Task: estimate the HSE06 result for PtPd3 [Pm-3m] (on the lattice of PtNi3).
Answer: theoretical VBM–CBM gap 0.00 eV

Q: What does HSE06 give for Ru₂BaP₂ [Fmmm]?
A: The theoretical VBM–CBM gap is 0.00 eV.

Q: What does SCAN give for WTiS₂Te₂ [P6̄m2]?
A: The theoretical VBM–CBM gap is 0.00 eV.

Task: estimate the PBEsol result for Cd₄HgS₂Te₃ [R3m].
Answer: theoretical VBM–CBM gap 0.00 eV

Task: estimate the HSE06 result for Ir₂LaB₂N [I4/mmm] (-0.8% uniaxial deformation along [001]).
Answer: theoretical VBM–CBM gap 0.00 eV

Q: What does HSE06 give for Zr₂HfSe₃Te₃ [Cm]?
A: The theoretical VBM–CBM gap is 0.00 eV.

Task: estimate the HSE06 result for AlIn₂P₂Sb [P3̄m1].
Answer: theoretical VBM–CBM gap 0.00 eV

Q: What does DD-r2SCANH give for BiLaNa₂Se₂S₂ [P2/m]?
A: The theoretical VBM–CBM gap is 2.65 eV.

Task: estimate the DSH+SOC result for Bi2TaNbO8 [C2].
Answer: theoretical VBM–CBM gap 4.01 eV

Task: estimate the GW (G0W0@HSE06) result for ScInF6 [Fm-3m].
Answer: theoretical VBM–CBM gap 10.63 eV

Q: What does r2SCAN give for rhombohedral FeLaO₃?
A: The theoretical VBM–CBM gap is 0.00 eV.

Q: What does revPBE0 give for CuLaO₃ [Ama2]?
A: The theoretical VBM–CBM gap is 3.20 eV.

Task: estimate the r2SCAN result for SnRu₃Sc₂ [Cmmm].
Answer: theoretical VBM–CBM gap 0.00 eV

Q: What does HISS give for WTe₃Se₈ [R3̄m] (at p = 2 GPa)?
A: The theoretical VBM–CBM gap is 0.00 eV.

Q: What does r2SCAN give for Mg₃HgSe₃Te [P3m1] (ε_biax = +2.4% in the (112̄0) plane, all other strains zero)?
A: The theoretical VBM–CBM gap is 0.80 eV.

Q: What does WC give for GaSbNAs [Pmn2₁]?
A: The theoretical VBM–CBM gap is 0.00 eV.

Q: What does PBEsol give for Co₂Pt₅Ni [I4/mmm]?
A: The theoretical VBM–CBM gap is 0.00 eV.

Q: What does r2SCAN give for ordered InBr₀.₇₅Cl₀.₂₅ [Cm]?
A: The theoretical VBM–CBM gap is 1.33 eV.

Task: estimate the HSE06 result for La4O [Pm-3m] (-2.4% biaxial strain in the (110) plane).
Answer: theoretical VBM–CBM gap 0.00 eV

Q: What does AM05 give for ordered BaGe₁.₅Si₀.₅ [P6̄m2]?
A: The theoretical VBM–CBM gap is 0.00 eV.

Q: What does SCAN give for CuTiZr₂ [P4/mmm] (ε_biax = +3% in the (100) plane, all other strains zero)?
A: The theoretical VBM–CBM gap is 0.00 eV.

Q: What does HSE06 give for In5N2AsSb2 [R3m]?
A: The theoretical VBM–CBM gap is 0.00 eV.

Q: What does M06-SX give for HgCuAgGeS₄ [I4̄]?
A: The theoretical VBM–CBM gap is 1.39 eV.

Task: estimate the r2SCAN result for KClF₆ [R3̄] (ε = +2.25% along [112̄0], all other strain components zero).
Answer: theoretical VBM–CBM gap 3.53 eV